Relaxed structures from a DFT study of an ordered monolayer of the phosphonic acid C4H11O3P (R-PO(OH)2 → RPO3H* + ½ H2, R = butyl) on bare Cu(110)

They can include metastable forms, forms that only their symmetry keeps from distorting, and reference structures, such as a clean host or a free molecule. Many lattices were held, and may come from another functional. Learned potentials proposed many of the starting structures, and made any amorphous part.

A slab (8 C, 30 Cu, 20 H, 6 O and 2 P atoms), relaxed in rev-vdW-DF2 with the first 10 atoms held:
66
Lattice="-7.5525 7.1206 0 -2.5175 -3.5603 0 0 0 36" pbc="T T F"
Cu -3.776 -1.78 1
Cu -1.259 -1.78 1
Cu -6.294 1.78 1
Cu -3.776 1.78 1
Cu -6.294 5.34 1
Cu -5.035 0 2.259
Cu -2.518 0 2.259
Cu 0 0 2.259
Cu -7.553 3.56 2.259
Cu -5.035 3.56 2.259
Cu -3.78 -1.773 3.524
Cu -3.781 1.788 3.546
Cu -8.81 5.338 3.522
Cu -6.286 5.328 3.543
Cu -6.294 1.785 3.561
Cu -5.048 0.014 4.844
Cu -2.525 0.01 4.829
Cu -7.544 7.112 4.791
Cu -7.54 3.547 4.861
Cu -5.034 3.569 4.877
Cu -3.785 -1.777 6.029
Cu -1.268 -1.783 6.055
Cu -3.786 1.788 6.131
Cu -6.29 5.349 6.112
Cu -6.276 1.788 6.172
Cu -0.011 -0.001 7.255
Cu -5.013 -0.039 7.372
Cu -2.525 -0.01 7.368
Cu -7.591 3.601 7.373
Cu -5.013 3.582 7.403
O -1.078 0.406 8.871
O -3.875 -0.57 8.989
O -7.71 3.814 9.374
O -5.136 4 9.361
P -3.59 -1.884 9.748
H -8.984 4.806 9.992
H -6.757 1.417 10.07
P -6.4 3.605 10.166
O -2.175 -1.826 10.47
H -3.259 1.392 10.551
O -6.242 2.111 10.642
C -2.284 1.504 11.06
H -6.6 5.647 11.273
H -5.042 0.046 11.534
H -2.068 0.54 11.555
C -6.46 4.618 11.653
C -4.846 -0.901 12.066
H -5.464 4.593 12.125
H -8.514 4.092 12.155
H -3.863 -0.792 12.56
H -4.382 2.292 12.61
C -7.556 4.271 12.669
C -3.413 2.434 13.122
H -7.936 6.342 13.118
H -7.293 3.336 13.194
H -6.234 0.975 13.629
H -3.211 1.486 13.655
C -7.753 5.406 13.678
H -2.308 -2.067 14.104
C -6.039 0.014 14.134
H -6.814 5.565 14.24
C -8.908 5.166 14.649
H -5.105 0.131 14.709
H -4.338 3.396 14.853
H -8.754 4.251 15.243
H -1.467 -1.113 15.352

A slab (8 C, 30 Cu, 20 H, 6 O and 2 P atoms), relaxed in rev-vdW-DF2 with the first 10 atoms held:
66
Lattice="-7.5525 7.1206 0 -2.5175 -3.5603 0 0 0 36" pbc="T T F"
Cu -3.776 -1.78 1
Cu -1.259 -1.78 1
Cu -6.294 1.78 1
Cu -3.776 1.78 1
Cu -6.294 5.34 1
Cu -5.035 0 2.259
Cu -2.518 0 2.259
Cu 0 0 2.259
Cu -7.553 3.56 2.259
Cu -5.035 3.56 2.259
Cu -3.776 -1.78 3.522
Cu -6.298 1.785 3.548
Cu -3.781 1.785 3.535
Cu -8.807 5.336 3.534
Cu -6.292 5.335 3.544
Cu -5.046 0.007 4.83
Cu -2.52 -0.001 4.812
Cu -10.06 3.553 4.83
Cu -7.547 3.551 4.856
Cu -5.044 3.572 4.859
Cu -3.785 -1.793 6.029
Cu -1.259 -1.778 6.097
Cu -6.278 1.775 6.133
Cu -3.785 1.788 6.097
Cu -6.304 5.349 6.122
Cu -5.014 -0.043 7.35
Cu -2.53 0.009 7.314
Cu -0.032 0.029 7.341
Cu -7.574 3.568 7.35
Cu -4.996 3.564 7.371
O -3.784 -0.481 8.944
O -0.836 0.513 9.127
O -7.556 3.471 9.279
O -4.987 3.763 9.345
P -3.402 -1.673 9.85
H -1.438 -0.711 9.967
H -6.602 1.187 10.097
P -6.279 3.361 10.11
O -1.995 -1.375 10.501
H -3.031 1.533 10.736
O -6.089 1.887 10.655
H -6.51 5.442 11.135
C -2.047 1.718 11.209
H -4.859 0.266 11.636
C -6.413 4.423 11.556
H -1.775 0.79 11.741
H -8.506 3.979 11.888
H -5.455 4.397 12.102
C -4.639 -0.664 12.184
C -7.591 4.114 12.487
H -3.66 -0.526 12.677
H -4.164 2.461 12.726
H -7.963 6.186 12.925
H -7.405 3.166 13.022
C -3.205 2.66 13.24
C -7.818 5.247 13.49
H -6.123 1.2 13.667
H -2.389 -2.234 13.823
H -2.97 1.738 13.805
H -6.904 5.392 14.095
C -5.888 0.269 14.21
C -9.016 5.017 14.408
H -4.965 0.447 14.785
H -4.184 3.64 14.929
H -8.884 4.112 15.024
H -1.614 -1.252 15.091

A slab (8 C, 30 Cu, 20 H, 6 O and 2 P atoms), relaxed in rev-vdW-DF2 with the first 10 atoms held:
66
Lattice="-7.5525 7.1206 0 -2.5175 -3.5603 0 0 0 36" pbc="T T F"
Cu -3.776 -1.78 1
Cu -1.259 -1.78 1
Cu -6.294 1.78 1
Cu -3.776 1.78 1
Cu -6.294 5.34 1
Cu -5.035 0 2.259
Cu -2.518 0 2.259
Cu 0 0 2.259
Cu -7.553 3.56 2.259
Cu -5.035 3.56 2.259
Cu -6.294 1.783 3.522
Cu -3.772 1.765 3.528
Cu -6.299 5.36 3.535
Cu -3.772 -1.797 3.552
Cu -1.262 -1.769 3.555
Cu -5.029 -0.027 4.813
Cu -7.559 3.592 4.823
Cu -5.035 3.565 4.793
Cu -2.517 -3.552 4.893
Cu -2.52 -0.019 4.874
Cu -6.295 1.789 6.05
Cu -3.785 1.75 6.064
Cu -6.284 5.375 6.09
Cu -3.772 -1.813 6.153
Cu -1.268 -1.759 6.161
Cu -5.095 -0.005 7.263
Cu -7.494 3.577 7.283
Cu -5.026 3.559 7.257
Cu -2.55 -0.005 7.423
Cu -10.052 3.548 7.481
O -5.465 0.008 9.151
O -7.248 3.671 9.209
O -2.903 0.249 9.341
O -9.771 3.362 9.422
H -6.261 4.5 9.837
P -4.236 -0.095 10.065
H -2.017 1.273 10.112
P -8.413 3.109 10.077
O -5.599 5.141 10.317
O -4.138 -1.538 10.69
H -4.539 2.025 11.021
H -8.375 5.927 11.397
C -4.406 1.02 11.464
H -2.343 -1.957 11.824
C -8.251 3.778 11.751
H -6.505 0.714 11.91
H -3.436 1.034 11.988
H -7.168 3.733 11.973
C -8.821 5.162 12.056
C -5.539 0.698 12.442
H -8.729 3.027 12.402
H -5.403 -0.321 12.846
H -5.637 2.726 13.177
H -1.39 0.549 13.253
C -8.612 5.529 13.528
C -5.565 1.706 13.595
H -2.826 -0.35 13.802
H -7.529 5.577 13.755
C -1.73 -0.271 13.907
H -7.684 1.511 14.072
H -4.597 1.67 14.13
H -9.011 4.716 14.165
C -6.707 1.475 14.582
H -1.513 0.013 14.949
H -6.625 0.488 15.066
H -6.714 2.24 15.374

A slab (8 C, 30 Cu, 20 H, 6 O and 2 P atoms), relaxed in rev-vdW-DF2 with the first 10 atoms held:
66
Lattice="-7.5525 7.1206 0 -2.5175 -3.5603 0 0 0 36" pbc="T T F"
Cu -3.776 -1.78 1
Cu -1.259 -1.78 1
Cu -6.294 1.78 1
Cu -3.776 1.78 1
Cu -6.294 5.34 1
Cu -5.035 0 2.259
Cu -2.518 0 2.259
Cu 0 0 2.259
Cu -7.553 3.56 2.259
Cu -5.035 3.56 2.259
Cu -3.771 -1.782 3.537
Cu -6.298 1.784 3.537
Cu -3.775 1.782 3.524
Cu -8.809 5.336 3.547
Cu -6.294 5.343 3.545
Cu -5.031 0.004 4.815
Cu -2.508 -0.002 4.834
Cu -5.041 3.566 4.837
Cu -7.554 3.572 4.853
Cu -7.545 7.108 4.852
Cu -3.765 1.795 6.038
Cu -3.764 -1.79 6.104
Cu -1.279 -1.779 6.122
Cu -6.292 1.783 6.111
Cu -6.266 5.346 6.114
Cu -5.018 -0.01 7.313
Cu -2.525 0.036 7.359
Cu -0.021 -0.015 7.362
Cu -5.004 3.539 7.356
Cu -7.536 3.572 7.356
O -3.77 0.463 8.948
O -4.166 3.037 9.133
O -7.193 4.139 9.177
O -7.7 6.699 9.293
P -4.139 1.661 9.85
H -6.094 0.684 9.97
P -7.658 5.325 10.018
H -2.048 -2.808 10.091
O -5.56 1.383 10.489
O -1.551 -2.077 10.612
H -4.515 -1.536 10.723
H -8.099 2.252 10.978
C -2.971 1.814 11.205
C -6.551 5.521 11.424
H -2.639 -0.299 11.551
H -6.111 3.417 11.689
H -3.246 2.725 11.766
H -6.902 6.388 12.011
C -2.864 0.605 12.138
C -6.382 4.286 12.312
H -3.832 0.435 12.643
H -3.338 -2.504 12.664
H -7.343 4.037 12.798
H -6.878 1.22 12.878
C -1.766 0.817 13.185
C -5.307 4.511 13.38
H -1.306 -1.289 13.511
H -4.812 2.406 13.696
H -2.009 1.707 13.794
H -8.102 1.826 13.996
C -1.559 -0.391 14.098
C -5.086 3.298 14.285
H -2.47 -0.62 14.675
H -0.742 -0.213 14.816
H -5.998 3.049 14.851
H -4.279 3.484 15.011

A slab (4 C, 18 Cu, 10 H, 3 O and 1 P atoms), relaxed in rev-vdW-DF2 with the first 6 atoms held:
36
Lattice="-5.035 3.5603 0 -2.5175 -3.5603 0 0 0 36" pbc="T T F"
Cu -3.776 -1.78 1
Cu -1.259 -1.78 1
Cu -3.776 1.78 1
Cu -5.035 0 2.259
Cu -2.518 0 2.259
Cu 0 0 2.259
Cu -1.26 -1.779 3.53
Cu -3.778 1.779 3.549
Cu -3.774 -1.779 3.55
Cu -5.038 -0.004 4.846
Cu -2.517 0.01 4.844
Cu -5.037 3.554 4.818
Cu -1.273 -1.797 6.051
Cu -3.793 -1.744 6.137
Cu -3.765 1.761 6.146
Cu -0.01 0 7.283
Cu -5.044 0.018 7.409
Cu -2.522 -0.012 7.396
O -1.147 -0.423 8.933
O -5.721 0.582 9.249
P -5.824 1.983 9.898
H -6.404 -0.559 10.073
H -2.955 -2.027 10.645
O -4.448 2.323 10.6
C -2.053 -1.666 11.175
H -2.552 0.451 11.197
H -1.76 -2.464 11.879
C -2.359 -0.361 11.92
H -4.455 -0.782 12.199
H -1.483 -0.063 12.521
C -3.583 -0.525 12.828
H -4.073 1.591 13.024
H -3.424 -1.392 13.496
C -3.899 0.713 13.666
H -4.801 0.553 14.28
H -3.07 0.953 14.352

A slab (4 C, 18 Cu, 10 H, 3 O and 1 P atoms), relaxed in rev-vdW-DF2 with the first 6 atoms held:
36
Lattice="-5.035 3.5603 0 -2.5175 -3.5603 0 0 0 36" pbc="T T F"
Cu -3.776 -1.78 1
Cu -1.259 -1.78 1
Cu -3.776 1.78 1
Cu -5.035 0 2.259
Cu -2.518 0 2.259
Cu 0 0 2.259
Cu -3.774 -1.783 3.533
Cu -1.262 -1.776 3.546
Cu -3.772 1.779 3.545
Cu -5.033 0.007 4.826
Cu -2.519 0.001 4.836
Cu -5.031 3.552 4.841
Cu -3.771 -1.78 6.055
Cu -6.282 1.76 6.128
Cu -3.78 1.801 6.134
Cu -5.038 0.005 7.349
Cu -2.501 -0.021 7.336
Cu -2.513 -3.542 7.399
O -1.224 0.497 9.036
O -4.055 -0.484 9.076
P -4.195 -1.832 9.834
H -3.652 0.782 9.814
O -3.2 1.595 10.248
H -1.263 -1.434 10.786
H -6.724 0.462 11.22
C -3.337 -1.698 11.418
C -1.846 -2.041 11.501
H -3.51 -0.663 11.762
H -3.906 -2.348 12.107
H -4.265 1.8 12.467
C -1.363 -1.787 12.937
H -4.851 0.26 13.142
H -1.487 -0.712 13.167
C -4.953 1.356 13.203
H -2.033 -2.319 13.639
H -4.629 1.662 14.21

A slab (4 C, 18 Cu, 10 H, 3 O and 1 P atoms), relaxed in rev-vdW-DF2 with the first 6 atoms held:
36
Lattice="-5.035 3.5603 0 -2.5175 -3.5603 0 0 0 36" pbc="T T F"
Cu -3.776 -1.78 1
Cu -1.259 -1.78 1
Cu -3.776 1.78 1
Cu -5.035 0 2.259
Cu -2.518 0 2.259
Cu 0 0 2.259
Cu -3.774 -1.779 3.55
Cu -1.258 -1.78 3.53
Cu -3.777 1.779 3.549
Cu -5.034 -0.004 4.846
Cu -2.513 0.01 4.844
Cu -5.033 3.555 4.819
Cu -3.787 -1.745 6.137
Cu -6.302 1.764 6.052
Cu -3.758 1.761 6.146
Cu -2.518 -3.556 7.285
Cu -5.036 0.019 7.407
Cu -2.514 -0.016 7.397
O -1.127 -0.422 8.936
O -5.691 0.586 9.254
P -5.794 1.988 9.901
H -6.374 -0.548 10.069
O -4.416 2.332 10.596
H -2.917 -2.035 10.668
C -2.016 -1.657 11.185
H -2.535 0.453 11.17
C -2.328 -0.341 11.907
H -6.745 1.12 11.902
H -4.416 -0.78 12.219
H -1.448 -0.023 12.494
C -3.54 -0.498 12.831
H -4.062 1.613 12.982
H -3.363 -1.346 13.519
C -3.863 0.756 13.644
H -4.751 0.597 14.277
H -3.026 1.029 14.308

A slab (8 C, 42 Cu, 20 H, 6 O and 2 P atoms), relaxed in rev-vdW-DF2 with the first 14 atoms held:
78
Lattice="7.5525 7.1206 0 -5.035 3.5603 0 0 0 36" pbc="T T F"
Cu -1.259 1.78 1
Cu 1.259 1.78 1
Cu -1.259 5.34 1
Cu 1.259 5.34 1
Cu 3.776 5.34 1
Cu 1.259 8.901 1
Cu 3.776 8.901 1
Cu 0 0 2.259
Cu -2.517 3.56 2.259
Cu 0 3.56 2.259
Cu 2.518 3.56 2.259
Cu 0 7.121 2.259
Cu 2.517 7.121 2.259
Cu 5.035 7.121 2.259
Cu 1.253 1.765 3.548
Cu -1.258 5.332 3.545
Cu 1.259 5.342 3.543
Cu 3.779 5.353 3.532
Cu -1.254 1.775 3.565
Cu 1.256 8.914 3.558
Cu 3.775 8.902 3.566
Cu 2.513 3.554 4.804
Cu 0.005 7.122 4.832
Cu 2.523 7.144 4.849
Cu -2.523 3.543 4.854
Cu -0.004 3.547 4.87
Cu 5.044 7.138 4.873
Cu 2.512 10.674 4.898
Cu 3.789 5.344 6.035
Cu 1.255 1.782 6.113
Cu -1.245 5.317 6.109
Cu 1.251 5.36 6.12
Cu -1.282 1.78 6.202
Cu 1.279 8.882 6.192
Cu 3.776 8.913 6.208
Cu 2.534 3.585 7.238
Cu -0.007 0.011 7.443
Cu -2.508 3.608 7.372
Cu 0.022 3.592 7.417
Cu 0.007 7.099 7.367
Cu 2.502 7.085 7.399
Cu 5.012 7.061 7.396
O 3.654 3.8 9.007
O 3.715 6.418 8.976
O -0.062 0.691 9.306
O 0.523 3.24 9.366
H -2.11 5.784 9.458
O -2.703 4.985 9.574
P 3.481 5.138 9.796
P 0.786 1.805 9.886
H 1.384 4.464 10.001
H 1.257 7.83 10.081
H 6.296 6.043 10.167
O 2.016 5.156 10.404
C 1.058 8.689 10.749
H 3.741 7.933 10.788
H 3.681 9.678 10.988
C 4.622 5.111 11.186
C 3.484 8.726 11.505
C 0.587 1.839 11.692
H -2.011 4.145 11.811
H 4.393 4.204 11.772
H 4.387 5.981 11.824
H -0.255 2.531 11.867
C 2.02 8.625 11.939
H 0.251 0.838 12.01
H 2.356 3.087 11.955
H 4.169 8.657 12.367
C 1.838 2.267 12.482
H 1.854 7.682 12.493
H 1.776 9.442 12.646
H -0.316 5.736 12.667
C -2.224 4.675 12.754
H 1.518 2.698 13.448
H -2.721 3.945 13.419
C -0.913 5.147 13.384
H -0.288 4.298 13.703
H -1.095 5.777 14.271

A slab (8 C, 42 Cu, 20 H, 6 O and 2 P atoms), relaxed in rev-vdW-DF2 with the first 14 atoms held:
78
Lattice="7.5525 7.1206 0 -5.035 3.5603 0 0 0 36" pbc="T T F"
Cu -1.259 1.78 1
Cu 1.259 1.78 1
Cu -1.259 5.34 1
Cu 1.259 5.34 1
Cu 3.776 5.34 1
Cu 1.259 8.901 1
Cu 3.776 8.901 1
Cu 0 0 2.259
Cu -2.517 3.56 2.259
Cu 0 3.56 2.259
Cu 2.518 3.56 2.259
Cu 0 7.121 2.259
Cu 2.517 7.121 2.259
Cu 5.035 7.121 2.259
Cu -1.258 5.339 3.548
Cu 1.258 5.342 3.534
Cu -1.261 1.77 3.552
Cu 1.262 1.779 3.551
Cu 3.773 5.352 3.551
Cu 1.259 8.905 3.557
Cu 3.782 8.897 3.556
Cu -0.01 3.552 4.836
Cu 2.521 3.558 4.844
Cu -0.001 7.143 4.839
Cu 2.518 7.131 4.849
Cu 2.524 10.674 4.844
Cu -2.513 3.548 4.869
Cu 5.037 7.119 4.886
Cu 1.252 5.341 6.04
Cu -1.247 1.767 6.147
Cu 1.272 1.766 6.133
Cu -1.261 5.372 6.146
Cu 3.789 5.34 6.162
Cu 1.255 8.926 6.172
Cu 3.765 8.881 6.155
Cu 0.025 3.552 7.312
Cu 2.485 7.061 7.349
Cu -5.02 3.56 7.352
Cu -2.491 3.589 7.368
Cu 2.528 3.584 7.393
Cu -0.018 7.147 7.375
Cu 5.023 7.129 7.465
O 1.193 4.02 8.975
O 1.148 6.654 9.021
O -2.222 3.227 9.331
O 4.812 7.762 9.345
H 2.419 8.759 9.536
P 0.867 5.314 9.748
O 2.99 9.538 9.727
H -1.212 4.485 9.853
P 4.567 9.149 9.917
O -0.668 5.276 10.162
H 2.871 5.12 10.971
H -3.963 4.499 11.269
C 1.834 5.354 11.273
H 2.205 7.476 11.362
H -0.298 7.167 11.647
C -2.656 1.968 11.698
H -1.706 1.41 11.787
H 1.482 4.523 11.906
H -1.682 3.874 12.049
C 1.786 6.696 12.02
H 4.116 8.451 12.145
C -3.796 4.21 12.322
C -2.557 3.316 12.424
H 5.813 5.728 12.414
C 0.403 7.146 12.498
H -4.689 3.637 12.633
H 2.271 2.483 12.88
H 2.465 6.628 12.891
H 0.502 2.562 13.092
C 0.45 8.53 13.145
C 1.382 1.905 13.183
H -0.002 6.401 13.208
H -2.354 3.106 13.492
H 4.496 5.274 13.521
H 1.152 8.557 13.996
H 1.498 1.647 14.248

A slab (8 C, 42 Cu, 20 H, 6 O and 2 P atoms), relaxed in rev-vdW-DF2 with the first 14 atoms held:
78
Lattice="-7.5525 3.5603 0 -2.5175 -7.1206 0 0 0 36" pbc="T T F"
Cu -3.776 -5.34 1
Cu -8.811 -1.78 1
Cu -6.294 -1.78 1
Cu -3.776 -1.78 1
Cu -1.259 -1.78 1
Cu -6.294 1.78 1
Cu -3.776 1.78 1
Cu -7.552 -3.56 2.259
Cu -5.035 -3.56 2.259
Cu -2.517 -3.56 2.259
Cu -7.552 0 2.259
Cu -5.035 0 2.259
Cu -2.517 0 2.259
Cu 0 0 2.259
Cu -3.773 -5.346 3.532
Cu -8.802 -1.783 3.539
Cu -6.299 -1.778 3.546
Cu -3.784 -1.775 3.522
Cu -1.256 -1.778 3.535
Cu -3.783 1.781 3.544
Cu -6.295 1.78 3.551
Cu -5.045 -3.576 4.82
Cu -2.516 -3.56 4.806
Cu -5.047 0.022 4.837
Cu -2.524 0.007 4.828
Cu -7.539 3.553 4.831
Cu -7.552 -3.579 4.866
Cu -7.55 0.014 4.867
Cu -3.799 -1.763 6.03
Cu -3.785 -5.383 6.093
Cu -8.809 -1.772 6.088
Cu -6.304 -1.783 6.105
Cu -1.243 -1.752 6.099
Cu -6.294 1.784 6.194
Cu -3.782 1.759 6.174
Cu -2.534 -3.524 7.25
Cu -4.997 -3.6 7.3
Cu -7.51 -3.564 7.402
Cu -10.054 -3.531 7.352
Cu -7.601 0.036 7.418
Cu -5.082 -0.029 7.356
Cu -2.535 -0.034 7.365
O -3.655 -3.29 9.047
O -2.687 -0.833 9.163
O -2.336 -5.888 9.346
H -2.978 -5.129 9.293
O -7.397 -2.859 9.318
O -8.158 -0.386 9.323
H -5.902 -1.916 9.372
O -5.144 -1.251 9.422
P -3.667 -1.866 9.675
P -8.406 -1.809 9.803
H -1.301 -2.464 11.345
C -3.426 -1.99 11.467
H -1.66 -0.756 11.549
C -8.485 -1.888 11.607
H -3.799 -2.975 11.802
H -8.867 -2.896 11.847
H -1.693 -4.721 11.941
H -6.411 -2.388 11.94
C -1.965 -1.763 11.883
H -4.072 -1.224 11.928
H -6.748 -0.652 12.012
C -7.142 -1.643 12.302
H -7.16 1.37 13.286
C -1.768 -1.893 13.394
H -7.651 3.048 13.605
H -2.033 -2.918 13.715
C -7.25 -1.741 13.825
C -7.891 1.995 13.825
H -2.475 -1.222 13.916
H -7.644 -2.738 14.095
H -5.17 -2.261 14.233
H -7.995 -1.009 14.186
H -5.504 -0.514 14.28
C -5.916 -1.506 14.531
H -7.742 1.836 14.905
H -6.023 -1.556 15.625

A slab (8 C, 42 Cu, 20 H, 6 O and 2 P atoms), relaxed in rev-vdW-DF2 with the first 14 atoms held:
78
Lattice="7.5525 7.1206 0 -5.035 3.5603 0 0 0 36" pbc="T T F"
Cu -1.259 1.78 1
Cu 1.259 1.78 1
Cu -1.259 5.34 1
Cu 1.259 5.34 1
Cu 3.776 5.34 1
Cu 1.259 8.901 1
Cu 3.776 8.901 1
Cu 0 0 2.259
Cu -2.517 3.56 2.259
Cu 0 3.56 2.259
Cu 2.518 3.56 2.259
Cu 0 7.121 2.259
Cu 2.517 7.121 2.259
Cu 5.035 7.121 2.259
Cu -1.257 5.339 3.548
Cu 1.258 5.342 3.536
Cu -1.261 1.771 3.552
Cu 1.262 1.78 3.55
Cu 3.773 5.351 3.551
Cu 1.258 8.905 3.557
Cu 3.781 8.897 3.556
Cu -0.01 3.554 4.837
Cu 2.522 3.558 4.846
Cu 0.001 7.142 4.84
Cu 2.518 7.13 4.85
Cu 2.523 10.675 4.843
Cu -2.513 3.55 4.867
Cu 5.037 7.119 4.886
Cu 1.253 5.34 6.042
Cu -1.248 1.769 6.146
Cu 1.272 1.767 6.131
Cu -1.26 5.371 6.147
Cu 3.789 5.339 6.163
Cu 1.255 8.927 6.17
Cu 3.764 8.882 6.153
Cu 0.025 3.548 7.314
Cu -5.021 3.561 7.349
Cu 2.486 7.062 7.348
Cu -2.493 3.588 7.365
Cu 2.528 3.582 7.398
Cu -0.016 7.149 7.374
Cu 5.023 7.129 7.465
O 1.188 4.029 8.977
O 1.156 6.663 9.023
O -2.238 3.229 9.327
O 4.82 7.76 9.347
H 2.414 8.735 9.545
P 0.849 5.325 9.742
O 2.981 9.52 9.725
H -1.233 4.497 9.823
P 4.561 9.146 9.916
O -0.698 5.302 10.111
H 2.811 5.09 11.028
H -3.991 4.499 11.247
C 1.771 5.352 11.296
H 2.191 7.465 11.393
H -0.322 7.219 11.589
C -2.662 1.978 11.696
H -1.706 1.432 11.789
H 1.38 4.531 11.92
H -1.711 3.898 12.035
C 1.733 6.696 12.037
H 4.116 8.455 12.149
C -3.83 4.21 12.301
C -2.58 3.333 12.413
H 5.805 5.75 12.42
C 0.344 7.176 12.467
H -4.719 3.624 12.601
H 2.203 2.498 12.872
H 2.38 6.616 12.931
H 0.431 2.549 13.066
C 0.397 8.552 13.13
C 1.32 1.905 13.165
H -0.105 6.434 13.154
H -2.378 3.134 13.483
H 4.435 5.314 13.468
H 1.064 8.553 14.009
H 1.429 1.648 14.232

A slab (8 C, 42 Cu, 20 H, 6 O and 2 P atoms), relaxed in rev-vdW-DF2 with the first 14 atoms held:
78
Lattice="7.5525 7.1206 0 -5.035 3.5603 0 0 0 36" pbc="T T F"
Cu -1.259 1.78 1
Cu 1.259 1.78 1
Cu -1.259 5.34 1
Cu 1.259 5.34 1
Cu 3.776 5.34 1
Cu 1.259 8.901 1
Cu 3.776 8.901 1
Cu 0 0 2.259
Cu -2.517 3.56 2.259
Cu 0 3.56 2.259
Cu 2.518 3.56 2.259
Cu 0 7.121 2.259
Cu 2.517 7.121 2.259
Cu 5.035 7.121 2.259
Cu 1.257 1.77 3.544
Cu 1.261 5.339 3.55
Cu 3.78 5.347 3.543
Cu -1.257 1.777 3.56
Cu -1.26 5.338 3.551
Cu 1.257 8.907 3.56
Cu 3.776 8.903 3.566
Cu 2.518 3.557 4.834
Cu 0.008 7.117 4.849
Cu -2.522 3.544 4.86
Cu -0.006 3.556 4.854
Cu 2.524 7.137 4.852
Cu 5.042 7.127 4.869
Cu 7.546 7.123 4.873
Cu 1.261 1.786 6.078
Cu -1.253 5.309 6.141
Cu 3.785 5.338 6.063
Cu 1.26 5.358 6.139
Cu -1.285 1.793 6.204
Cu 1.282 8.892 6.196
Cu 3.777 8.905 6.172
Cu 2.53 3.561 7.307
Cu -0.019 0.021 7.406
Cu -2.532 3.588 7.424
Cu -0.008 3.576 7.389
Cu 0.021 7.096 7.381
Cu 2.525 7.102 7.398
Cu 5.05 7.098 7.402
O -3.88 4.126 9.033
O 3.835 6.543 9.01
O 3.86 3.919 9.059
O 0.941 3.178 9.151
P 3.631 5.257 9.824
P 1.219 1.842 9.889
H 1.576 4.526 9.943
H -1.774 6.141 9.999
H 1.389 7.99 10.147
H 6.441 6.19 10.284
O 2.144 5.238 10.386
O -2.359 5.517 10.53
H -0.887 1.338 10.765
C 1.183 8.823 10.843
H 3.84 8.069 10.88
C 0.037 1.705 11.249
C 4.735 5.243 11.248
H -3.698 2.662 11.275
H -0.463 3.816 11.278
C 3.593 8.791 11.674
H 4.497 4.325 11.816
H 0.382 0.911 11.932
H 4.482 6.102 11.893
C -0.244 3.014 12.004
C 2.113 8.7 12.053
H 1.83 3.498 12.429
H 4.24 8.595 12.545
H -1.177 2.879 12.579
H 1.915 7.735 12.554
H 0.513 5.592 12.79
H 1.863 9.485 12.793
C 0.866 3.456 12.961
C 0.566 4.822 13.577
H 0.983 2.695 13.756
H -0.401 4.82 14.109
H 1.345 5.125 14.294

A slab (8 C, 42 Cu, 20 H, 6 O and 2 P atoms), relaxed in rev-vdW-DF2 with the first 14 atoms held:
78
Lattice="-7.5525 3.5603 0 -2.5175 -7.1206 0 0 0 36" pbc="T T F"
Cu -3.776 -5.34 1
Cu -8.811 -1.78 1
Cu -6.294 -1.78 1
Cu -3.776 -1.78 1
Cu -1.259 -1.78 1
Cu -6.294 1.78 1
Cu -3.776 1.78 1
Cu -7.552 -3.56 2.259
Cu -5.035 -3.56 2.259
Cu -2.517 -3.56 2.259
Cu -7.552 0 2.259
Cu -5.035 0 2.259
Cu -2.517 0 2.259
Cu 0 0 2.259
Cu -6.288 -5.342 3.544
Cu -8.807 -1.785 3.546
Cu -6.294 -1.78 3.532
Cu -3.775 -1.777 3.541
Cu -1.259 -1.773 3.548
Cu -6.3 1.784 3.542
Cu -3.774 -5.349 3.551
Cu -7.551 -3.573 4.835
Cu -5.025 -3.572 4.836
Cu -2.512 -3.569 4.808
Cu -5.031 0.012 4.824
Cu -7.555 0.009 4.854
Cu -2.513 0.001 4.862
Cu -0.009 0 4.861
Cu -6.287 -1.779 6.042
Cu -6.282 -5.336 6.132
Cu -8.823 -1.815 6.118
Cu -3.77 -1.78 6.105
Cu -1.255 -1.789 6.129
Cu -6.286 1.792 6.137
Cu -3.783 -5.349 6.169
Cu -2.536 -3.566 7.291
Cu -5.051 0.024 7.29
Cu -10.036 -3.574 7.398
Cu -7.509 -3.552 7.368
Cu -5.007 -3.545 7.382
Cu -7.589 -0.049 7.359
Cu -2.523 0.001 7.383
O -6.209 -2.926 8.973
O -7.516 -0.726 9.319
O -5.044 -0.611 9.272
O -7.627 2.917 9.257
O -2.622 -0.335 9.43
H -4.004 -0.67 9.507
P -6.275 -1.553 9.673
H -8.456 0.403 9.949
P -1.337 -0.939 10.05
O -1.618 -2.495 10.229
H -3.993 -2.329 11.239
H -6.709 1.359 11.296
H -5.052 -3.719 11.417
C -6.111 -1.828 11.446
H -9.131 -3.254 11.475
H -4 -6.337 11.675
C -1.122 -0.258 11.719
C -4.884 -2.69 11.783
H -7.041 -2.302 11.801
H -7.055 -4.746 11.852
H -6.045 -0.836 11.924
C -7.209 3.265 12.184
C -6.605 1.86 12.274
H -1.784 -0.81 12.41
C -5.123 1.885 12.647
H -4.714 0.87 12.774
H -2.499 -3.333 13.034
H -7.179 1.259 13.005
H -9.652 -3.362 13.171
C -4.574 -2.708 13.281
H -3.622 -4.666 13.374
H -7.47 -4.687 13.59
C -3.391 -3.616 13.616
H -4.359 -1.675 13.615
H -5.47 -3.031 13.842
H -3.135 -3.568 14.685
